Within TASK on r²SCAN+rVV10 geometries, γ-InSe (R3m) with 3.12 % of the Se atoms substituted by Br, i.e. 5.3×10²⁰ Br per cm³ (bulk layered structure, periodic neutral dopants, site beside 3 In in the upper half of the layer (along z), host r2SCAN+rVV10 lattice, Wyckoff site symmetry 3m, SOC off) (remark: not checked against measurements; another form is close in energy, and other methods may prefer it) is found to have a ratio of free-electron concentration to dopant concentration of 1. MgZnO2 (Pmc21) with Si on 6.25% of the Zn sites (1.3×10²¹ cm⁻³) (ordered alloy, periodic array of neutral dopants, at the undoped r2SCAN lattice, no spin-orbit coupling) was studied in r2SCAN (remark: not checked against measurements), where its ratio of free-electron concentration to dopant concentration equals 2. Within LAK on r²SCAN geometries, c-ZnS:Al (F-43m) with Al_Zn on 6.25% of Zn sites, 1.6×10²¹ cm⁻³ (neutral dopants in a periodic supercell, undoped r2SCAN lattice parameters, without SOC) (remark: not checked against measurements) is found to have a ratio of free-electron concentration to dopant concentration of 1. Within r2SCAN, GaSb (F-43m) with S on 1.56% of the Sb sites (2.7×10²⁰ cm⁻³) (periodic array of neutral dopants, at the undoped r2SCAN+rVV10 lattice, no spin-orbit coupling) (remark: not checked against measurements) is found to have a ratio of free-electron concentration to dopant concentration of 1.